First-principles data

Fe3Ir (P63/mmc), +1.5% biaxial strain in the (0001) plane
functional: r2SCAN
atomic volume: 11.3 A^3/atom